When Si: silicon with 3 B added and 4 Si removed, in charge state −1, structure b9e1fb is calculated with PBEsol, the energy from the start is -1.13 eV.